CaC2O4 (C2/m)
functional: DFT (r2SCAN)
ratio of bulk modulus to shear modulus: 3.45
compressional wave velocity: 5.89 km s⁻¹
transverse speed of sound: 2.69 km s⁻¹
mean sound velocity v_m: 3.04 km s⁻¹
Θ_D: 362 K
κ_min: 1.0 W/m·K